Simulation summary

CuAuLi8 [I41/a], -0.5% biaxial strain in the (001) plane
functional: r2SCAN+SOC
electronic density of states near the Fermi level (within about 0.4 eV): 0.337 states/eV per atom

C₃Ge₆Si₅ [Cm], uniaxial strain ε = +2% along [001]
functional: MS-PBEl
electronic density of states near the Fermi level (within about 0.4 eV): 0.061 states/eV per atom

Zr3Co8In [P3m1], no spin
functional: DFT (PBEsol)
electronic density of states near the Fermi level (within about 0.4 eV): 1.331 states/eV per atom
energy relative to the ferromagnetically initialized state: 16.52 meV per Co atom

Co₆Ta₇ [R3̄m], uniaxial strain ε = +1% along [0001]
functional: DFT (PBEsol)
electronic density of states near the Fermi level (within about 0.4 eV): 1.073 states/eV per atom
E_strain: 1.484 meV per atom
uniaxial stress σ (positive in tension): 3.375 GPa

CuNi₇PtRu₃ [Pmmm]
functional: BEEF-vdW
electronic density of states near the Fermi level (within about 0.4 eV): 1.819 states/eV per atom

Ba4TiRuO8 [Cmmm], -1% uniaxial strain along [010]
functional: DFT-LDA
electronic density of states near the Fermi level (within about 0.4 eV): 0.267 states/eV per atom
electron spin polarization in an energy window around EF: -83.53 %
largest atomic spin magnetic moment: 1.252 μ_B

GeMoSi₂Ti₄ [Cmmm]
functional: DFT (PBEsol)
electronic density of states near the Fermi level (within about 0.4 eV): 0.730 states/eV per atom
Hill-averaged shear modulus GH: 60.66 GPa
VRH Young's modulus: 161.8 GPa
highest Gamma-point phonon wavenumber of the calculated cell: 367.0 cm⁻¹
energy relative to the Imm2 ordering: -56.80 meV per atom
Voigt-Reuss-Hill Poisson ratio ν_VRH: 0.334

Mo4Ru6CoNi [Cm], +0.75% uniaxial strain along [001]
functional: DFT (PBEsol)
electronic density of states near the Fermi level (within about 0.4 eV): 1.032 states/eV per atom
E_strain: 0.732 meV per atom
uniaxial stress σ (positive in tension): 2.403 GPa

Ti2NbMo5 [I4/mmm]
functional: r2SCAN meta-GGA
electronic density of states near the Fermi level (within about 0.4 eV): 0.987 states/eV per atom

Pt₃Tl₇ [Im3̄m], in the unit cell of Pt₃In₇
functional: r2SCAN meta-GGA
remark: doubtful
electronic density of states near the Fermi level (within about 0.4 eV): 0.281 states/eV per atom

ordered Sn₀.₅Si₀.₅Pb₆ [R3m]
functional: DFT-LDA
electronic density of states near the Fermi level (within about 0.4 eV): 0.300 states/eV per atom

O₈VW₃ [Immm], uniaxial [001] strain of -3.6%, laterally clamped
functional: r2SCAN meta-GGA
electronic density of states near the Fermi level (within about 0.4 eV): 0.322 states/eV per atom
electron spin polarization in an energy window around EF: -16.26 %
largest atomic spin magnetic moment: 1.687 μ_B
E_strain: 30.36 meV per atom
uniaxial stress σ (positive in tension): -25.17 GPa